Simulation summary

When NbRuRhAl (P4mm, #99) is calculated with PBEsol, the energy of formation is -0.62 eV per atom.
We ran LDA on CuAl2-type AgIn2 and found that its energy of formation is -0.06 eV per atom.
When SnHfO4 (Cmmm, #65) is calculated with PBEsol, the energy of formation is -2.68 eV per atom.
We ran PBEsol on B11 ZrAg and found that its energy of formation is -0.16 eV per atom.